Crystal	Symmetry	System	Functional	Remark	Result
O1-nickel(IV) oxide	No. 164	+1.2% [1-100]/[0001] shear strain	LDA	doubtful: it relaxed to a cell whose proportions differ from the given one's by over 8%	energy relative to the unstrained cell 0.059 meV/atom; shear stress 0.135 GPa
KLaRbTe4Y	No. 10	(001)-plane biaxial strain: +0.8%	r2SCAN	-	energy relative to the unstrained cell 0.865 meV/atom; mean in-plane stress, positive in tension 0.443 GPa
C2Si3	No. 8	(001)-plane biaxial strain: +0.8%	MEAM (force field)	doubtful: it relaxed to a cell whose proportions differ from the given one's by over 8%	energy relative to the unstrained cell -0.977 meV/atom; mean in-plane stress, positive in tension -0.303 GPa
Pt2W	No. 71	uniaxially strained by -2.25% along [100]	SCAN+rVV10	doubtful	energy relative to the unstrained cell 11.99 meV/atom